Simulation summary

We ran HSE06 on r2SCAN geometries on Si_Ga at the As core of the 30° Shockley partial dislocation in GaAs (space group F-43m, #216) (Burgers vector 1/6⟨112⟩, line along ⟨110⟩, glide plane (111), core structure: glide set, with its core atoms paired along the line, one defect per 16.0 Å of line) (remark: not checked against measurements) and found that its equilibrium charge state q at the dislocation core for EF = E_VBM + Eg/2 is 1 e and its most stable charge state in the bulk with the Fermi level at mid-gap is 1 e. We ran PBE0-D3(BJ)//ωB97X-D3(BJ) on the gas-phase dissociative ionization e⁻ + SiMe2F → SiMe2⁺ + F + 2 e⁻ (remark: not checked against measurements) and found that its thermochemical reaction threshold ΔE(0 K) is 13.11 eV.